{"compound": "ZnAl2SiP4", "space_group": "I-42m, No. 121", "method": "r²SCAN+rVV10", "volume [Å3/atom]": 19.6}
{"compound": "ZrNI", "space_group": "C2/c", "method": "r²SCAN+rVV10", "volume [Å3/atom]": 24.7}
{"compound": "YBrCl4", "space_group": "P21, No. 4", "system": "spin-unpolarized", "method": "r²SCAN+rVV10", "volume [Å3/atom]": 25.6}
{"compound": "Cs2NaYH6", "space_group": "Fm-3m", "method": "r²SCAN+rVV10", "volume [Å3/atom]": 19.3}